First-principles data

[r²SCAN + SOC] RbHgRhCl6 (P312): r2SCAN+SOC band gap = 2.26 eV
[r²SCAN + SOC] BeZnGe2As4 (I-4): r2SCAN+SOC band gap = 0.81 eV
[r²SCAN + SOC] CsKPbBr4 (I4mm): r2SCAN+SOC band gap = 1.71 eV
[r²SCAN + SOC] Be2B24C (C222): r2SCAN+SOC band gap = 2.71 eV
[r²SCAN + SOC] C6H4AgNO2 (P21/c): r2SCAN+SOC band gap = 2.41 eV
[r²SCAN + SOC] C18H22N8O2S2 (P-1): r2SCAN+SOC band gap = 3.41 eV
[r²SCAN + SOC] Al2S3 (Fddd): r2SCAN+SOC band gap = 2.02 eV [measured: Al2S3 (P61): band gap 4.1 eV]
[r²SCAN + SOC] KCeGaS4 (P21/m): r2SCAN+SOC band gap = 0.39 eV